DFT-r2SCAN gives monoclinic Sc₄GaTe₃ (space group No. 13) a volume per atom of 24.7 A^3/atom.
DFT-r2SCAN predicts that orthorhombic K₂NaGaP₂ (space group No. 72) has a theoretical density of 2.54 g cm⁻³, an E_hull (compound itself excluded from the hull) of -41 meV/atom and an atomisation energy per atom of 2.67 eV/atom. In the lab, it shows a density of 2.521 g/cm³ (orthorhombic, X-ray density).